Simulation summary

compound; space group; functional; result
PbNaOBr; P4/nmm; r2SCAN+rVV10; average volume per atom 23.7 Å^3/atom
GaPa2Sb3; P-4m2; r2SCAN+rVV10; formation energy -0.58 eV per atom
NaReO2F4; P-421m; r2SCAN+rVV10; total magnetic moment per atom 0.00 μB/atom
Ba2PbZrO6; R-3; DFT-r2SCAN; static k value 30.9